{"compound": "AlSb", "space_group": "F-43m", "system": "N on Sb's site", "method": "HSE06", "remark": "spin-orbit coupling matters here, and is left out", "transition level above valence band (0/-1) [eV]": 1.32, "transition level below conduction band (0/-1) [eV]": 0.44}
{"compound": "InGaZnO4 in a low-density amorphous state at 5.53 g/cm³", "system": "O atom (bonded to 1 In, 1 Ga and 1 Zn; 3.73 Å from the defect) at an O vacancy holding one H (charge -1; as H on metal; the missing O was bonded to 3 In and 1 Ga; nearest metals Ga at 2.0 Å, In at 2.2 Å, In at 2.3 Å, In at 2.7 Å and In at 3.0 Å)", "method": "LAK on r2SCAN geometries", "remark": "such values missed their lab check; a learned potential made the glass; metals trap two of the electrons, and in HSE06 such forms are almost never as stable as charge +1; the sign means little, as η is near 1", "quadrupole coupling C_Q of ¹⁷O [MHz]": -4.97}
{"compound": "complexation equilibrium [InF(H2O)5]²⁺ + F⁻ ⇌ [InF2(H2O)4]⁺ + H2O in water", "method": "LC-ωPBE-D3(BJ)/SMD//B3LYP-D4 with no outer waters", "remark": "the same calculation in ωB97M-V/SMD missed its lab check; the method's mean absolute error on like measurements is 8.8 log units; a structure keeps a stray imaginary mode", "log10 of the binding constant at 25 °C": 17.4}
{"compound": "CH3C(O)CHC(CH2)O* dissociation to CH2C(O)CHC(CH2)O* + H* on Si-terminated PtSi(011) (cell axes ordered b < a < c)", "method": "rev-vdW-DF2", "remark": "not checked against measurements", "reaction energy (each species adsorbed separately) [eV]": -0.31}
{"compound": "cleavage of the Si–N bond of the silicon nitride cluster model Si(NHSiH3)2(OH)-NHSiH3 by H2SO4 in aqueous solution", "system": "microsolvated by 3 additional H2O, c(preassociated etchant) = 1 mol/L, associative path", "method": "ωB97M-V/C-PCM//B3LYP-D4", "remark": "this method missed its lab check; the change with temperature is unreliable; ωB97M-V's Si-N barriers are far below those from measured etch rates", "log10 of the Eyring rate per bond in s⁻¹ (80 °C, 1 mol/L of preassociated etchant)": 9.4, "log10 of the Eyring rate per bond in s⁻¹ (160 °C, 1 mol/L of preassociated etchant)": 7.9}
{"compound": "an interstitial O2 molecule in amorphous In-Ga oxide (In:Ga = 1:2)", "system": "charge -1, as a superoxide ion, with O bonded to Ga at 2.00 Å, and O bonded to no metal", "method": "r2SCAN", "remark": "a learned potential made the glass", "O-O bond length [Å]": 1.318, "highest harmonic wavenumber of the defect's atoms, with the host held [cm-1]": 1184, "mean Bader charge of that O [e]": -0.42}
{"compound": "a-SiO2 with an OH site density of 4.1 sites/nm²", "system": "reaction Ru(tmm)(CO)3 → Ru(tmm)(CO)2* + CO (Ru(tmm)(CO)3 = tricarbonyl(trimethylenemethane)ruthenium) at a full inhibitor layer of butyl(dimethylamino)dimethylsilane (bound by SiMe2(nBu)(NMe2) + H* → SiC6H15* + C2H7N; 2.1 per nm²), less one molecule per cell,, 10 Pa gas pressure, 1.45 nm² cell", "method": "transition-state theory on ωB97M-V//r2SCAN+rVV10", "remark": "not checked against measurements; one patch of a glass that a learned potential made; the slab has a lower form; with estimated vibrations", "log10 of the rate constant of the reaction from the adsorbed state in s⁻¹ (250 °C)": -4.9}
{"compound": "a-HfO2 with an OH site density of 6.7 sites/nm²", "system": "reaction [C4H10O3P]H* + Hf(MeCp)2Me(OMe) → [C4H10O3P]Hf(MeCp)2(OMe)* + CH4 (Hf(MeCp)2Me(OMe) = methoxo(methyl)bis(methylcyclopentadienyl)hafnium) at a full inhibitor layer of butylphosphonic acid (bound by BuPO3H2 + OH* → PC4H10O3* + H2O; 3.3 per nm²), 10 Pa gas pressure, 1.19 nm² cell", "method": "transition-state theory on rev-vdW-DF2//r2SCAN+rVV10", "remark": "not checked against measurements; one patch of a glass that a learned potential made; with estimated vibrations", "Arrhenius activation energy of the reaction from the adsorbed state (250 °C) [eV]": 0.95, "log10 of the rate constant of the reaction from the adsorbed state in s⁻¹ (250 °C)": 3.1, "log10 of the reaction probability per collision (250 °C)": -8.9}
{"compound": "NH2/H-terminated AlN(10-10) (one NH2 on each top-layer Al, one H on each top-layer N)", "system": "surface N atom (bonded to 2 H and Al; accepting 2 H bonds from N, donating an H bond to N; level with the surface's top heavy atom; one of 6 alike)", "method": "PBEsol ΔSCF on r2SCAN+rVV10 geometries", "remark": "its lab check passed, but had no case like this", "core-level N 1s binding energy (from the vacuum level, calibrated to one measured line) [eV]": 401.86, "core-level N 1s binding-energy shift (relative to the substrate's own line) [eV]": 0.92}
{"compound": "reaction Ti(CH3)(Cp)* → Ti(Cp)* + CH3* on N/Ti-terminated TiN(100)", "method": "rev-vdW-DF2", "remark": "the saddle has no imaginary mode on a rigid slab", "Ti-C distance in the transition state (breaking bond) [Å]": 3.27, "net Bader charge on the adsorbate in the transition state [e]": 0.11, "zero-point correction to the forward barrier [eV]": -0.01}
{"compound": "bare W(110) slab", "system": "reaction HfCl4 → HfCl4* (between the inhibitors) at a full inhibitor layer of (dimethylamino)trimethylsilane (bound by SiMe3(NMe2) → SiC5H14N* + ½ H2; 2.0 per nm²), 1.48 nm² periodic slab model", "method": "optB88-vdW//r2SCAN+rVV10", "remark": "not checked against measurements; the inhibitors move aside, over an unknown barrier; the top may be a constrained point on the way into the layer", "transition-state energy (relative to the separated reactants) [eV]": -0.03, "activation barrier (from the adsorbed state) [eV]": 0.48}
{"compound": "reaction Mo(EtCp)* + O* → Mo(cyclo[C(CH2CH2)CHCHCHCH])* + OH* on Mo(110)", "method": "optB88-vdW//rev-vdW-DF2", "remark": "this method puts whole depositions too far uphill", "reaction energy (each species adsorbed separately) [eV]": 0.83}
{"compound": "CO2* dissociation to CO* + O* on Si-terminated IrSi(011) (cell axes ordered b < a < c)", "method": "rev-vdW-DF2", "C-O distance in the transition state (breaking bond) [Å]": 2.06, "magnitude of the transition state's imaginary frequency (rigid slab) [cm-1]": 288, "net Bader charge on the adsorbate in the transition state [e]": -1.32, "zero-point correction to the forward barrier [eV]": -0.05}
{"compound": "α-AlF3(11-20) surface", "system": "reaction Al* + NH3(g) → Al(NH3)* at a top Al atom (originally bonded to 5 F), in-plane supercell area: 1.39 nm2", "method": "HSE06-D3(BJ)//r2SCAN+rVV10", "remark": "not checked against measurements", "reaction energy of the ligand's uptake [eV]": -2.15}
{"compound": "uncovered monoclinic ZrO2 (-111)", "system": "etch step *ZrCl + *O + HCl(g) → *ZrCl-Cl + *O-H (HCl splitting its H-Cl bond; once the site has reacted with 1 HCl), in-plane supercell area: 1.33 nm2", "method": "rev-vdW-DF2//r2SCAN+rVV10", "remark": "not checked against measurements; a barrierless path may exist; a higher saddle may lie on the way; no saddle was found", "activation barrier (from the start of the path) [eV]": 0.32}
{"compound": "interstitial H in amorphous Ga2O3", "system": "180-atom sample no. 7, Fermi level at the conduction band minimum, against ½H2", "method": "HSE06 (relaxed in HSE06)", "remark": "a learned potential made the glass; the activation energy is too high, to judge by measurements", "lowest formation energy plus long-range migration barrier (charge +1) [eV]": 1.07}
{"compound": "H interstitial in amorphous In-Ga-Zn-O (In:Ga:Zn = 4:2:3)", "system": "structure 5, 168 atoms per cell", "method": "HSE06", "remark": "a learned potential made the glass; not checked against measurements; the RPA puts such levels lower in energy; the trap may ionise in a larger cell", "transition level below conduction band (+1/-1, between each charge's most stable site) [eV]": -0.86}
{"compound": "elementary step C2H5* + * → CH3* + CH2* on Ni(111)", "method": "rev-vdW-DF2", "C-C distance in the transition state (breaking bond) [Å]": 2.08, "magnitude of the transition state's imaginary frequency (rigid slab) [cm-1]": 388, "net Bader charge on the adsorbate in the transition state [e]": -0.36, "zero-point correction to the forward barrier [eV]": -0.11}
{"compound": "orthorhombic intermetallic PtBi2", "space_group": "Pbca", "system": "r²SCAN geometry, a < b < c setting", "method": "LAK", "remark": "without dispersion, so weakly bound layers or chains may lie too far apart", "ballistic conductance per area (across the (111) plane) [×10¹⁵ S/m²]": 0.166}
{"compound": "an O vacancy with added NH near the interface of amorphous HfO2 on amorphous In3GaZn2O8", "system": "0.5 Å into the amorphous In3GaZn2O8 from interface 1", "method": "HSE06", "remark": "one site in one model; a lower structure may be missing; not checked against measurements", "passivation reaction energy (negative if exothermic) exchanging atoms with N2 molecules and H2 molecules (Fermi level at mid-gap of amorphous In3GaZn2O8) [eV]": 0.20, "passivation reaction energy (negative if exothermic) from NH3, releasing H2 (Fermi level at mid-gap of amorphous In3GaZn2O8) [eV]": 1.31}
{"compound": "polar orthorhombic (Pca21) HfO2 with La on 12.5% of the cation sites and compensating vacancies on 3.12% of the O sites", "system": "stress-free, one quasi-random Hf28La4O62 cell", "method": "HSE06", "remark": "the polar phase is strongly distorted", "mean static permittivity (at fixed strain)": 24.2, "static permittivity along the long axis a (at fixed strain)": 22.0, "static permittivity along b (at fixed strain)": 23.8, "static permittivity along the polar axis c (at fixed strain)": 26.8}
{"compound": "cubic Ta", "space_group": "Im-3m", "system": "hydrogen atoms inserted at random interstitial positions, 12.0 for every 100 atomic sites of the perfect crystal", "method": "PBEsol", "shortest distance from H to the nearest H [Å]": 2.30, "shortest distance from H to the nearest Ta [Å]": 1.88, "shortest distance from Ta to the nearest Ta [Å]": 2.74}
{"compound": "clean Ge(001)-(2×1)", "system": "reaction Al (adatom) + Ge (top layer) → Al (top layer) + Ge (adatom) (an adatom's exchange into the top layer), 2.56 nm² simulation cell", "method": "RPBE//r2SCAN+rVV10", "remark": "not checked against measurements", "activation barrier [eV]": 0.41, "reverse barrier [eV]": 0.45}
{"compound": "the aqueous cleavage of the Si-H bond of Si(OSiH3)3-H (a cluster model of silicon's native oxide) by F⁻ with NH4⁺", "system": "3 further explicit waters, etchant at 1 mol/L, its parts already together, associative path", "method": "LC-ωPBE-D3(BJ)/SMD//B3LYP-D4", "remark": "this method missed its lab check; B3LYP-D4 and ωB97M-V disagree, so the saddle may be misplaced", "Gibbs energy barrier at 25 °C (largest rise from the reactants or any minimum reached first) [kJ/mol]": 81.7, "log10 of the Eyring rate per bond in s⁻¹ (25 °C, 1 mol/L of preassociated etchant)": -1.5}
{"compound": "fluorite-type Ga2Pt", "space_group": "Fm-3m", "method": "r2SCAN+SOC", "remark": "not checked against measurements", "Fermi surface area summed over both spins [Å⁻²]": 36.2, "mean Fermi velocity [×10⁵ m/s]": 11.3, "density of states at the Fermi level [states/(eV atom)]": 0.359}
{"compound": "Ni in place of one Si atom 2.5 Å below the Si-terminated tetragonal WSi2(112) surface", "method": "BEEF-vdW on rescaled rev-vdW-DF2 geometries", "remark": "the same calculation in rev-vdW-DF2 missed its lab check on pure metals; metastable, as a structure with a displaced host atom lies lower", "substitution energy (Ni taken from ferromagnetic solid Ni, Si returned to solid Si) [eV]": 0.94, "segregation energy (from the like site 4.4 Å deep, negative if this site is favored) [eV]": -0.49}
{"compound": "gallium dangling bond back-bonded to three nitrogen atoms near the interface of SiO2 on polar Al0.25Ga0.75N faces", "system": "0.6 Å into the Al0.25Ga0.75N from interface 1, the metal face, (0001), of Al0.25Ga0.75N against SiO2, total charge +1, reaction: Ga-H + H on an anion → bare Ga + H2", "method": "r2SCAN + transition-state theory with a kT/h prefactor", "remark": "one path at one site in one model; the reactants have a lower arrangement; not checked against measurements", "log10 of the zero-point-corrected forward rate per second (at 125 °C)": 10.5, "log10 of the zero-point-corrected forward rate per second (at 400 °C)": 11.7}
{"compound": "an isolated pair of neutral Ge and Zr atoms", "system": "lowest electronic state found, spin-unrestricted", "method": "scalar-relativistic r2SCAN", "expectation value of S² (2.2 Å apart)": 0.76}
{"compound": "Ga-site-doped InGaZnO4 (R3m, Hf/(Hf + Ga) = 4 at.%, N_Hf = 4.9×10²⁰ cm⁻³)", "system": "periodically doped crystal, Ga and Zn segregated by layer, neutral dopants, cell held at the pristine r2SCAN size and shape, no spin-orbit interaction", "method": "LAK on r2SCAN geometries", "remark": "not checked against measurements", "number of free electrons per dopant": 1}
{"compound": "gaseous HfF⁻", "system": "triplet, anion of: hafnium monofluoride", "method": "B2GP-PLYP-D3(BJ)//ωB97X-D3(BJ)", "remark": "the singlet is spin-contaminated, so the true gap is probably about twice this; more diffuse functions might bind the anion more; the ion is at best metastable", "electronic energy of the singlet relative to the triplet [eV]": 0.17}
{"compound": "reaction Ru(acac)3(g) + Al(CH3)3(g) → RuAl(s) + Hacac(g) + 3/2 CH3CCC(CH3)O(g) + CH3CHO(g) + 3/2 CO(g) + 1/2 H2(g) + 2 CH4(g)", "system": "Hacac: acetylacetone (enol), acac: acetylacetonate", "method": "RPBE//rev-vdW-DF2", "remark": "this method missed its lab check, putting depositions too far uphill", "electronic reaction energy [eV]": 1.38, "reaction free energy with each gas at 1 bar (200 °C) [eV]": -3.13, "reaction free energy with each gas at 1 bar (300 °C) [eV]": -3.98, "reaction free energy with each gas at 1 bar (400 °C) [eV]": -4.82}
{"compound": "amorphous In-Ga-Zn oxide (In:Ga:Zn = 2:2:1)", "system": "O atom (of a hydroxyl; neighbours Zn at 1.99 Å (which has 4 O), In at 2.15 Å (6 O); H at 0.986 Å; 0.99 Å from the defect) at interstitial H (charge +1; as a hydroxyl; nearest metals Zn at 2.3 Å, Zn at 2.5 Å, In at 2.7 Å, Ga at 2.9 Å and Ga at 3.0 Å)", "method": "r2SCAN", "remark": "such values missed their lab check; a learned potential made the glass; includes a lasting rearrangement of the glass", "quadrupole coupling C_Q of ¹⁷O [MHz]": -5.11, "field-gradient asymmetry η": 0.37}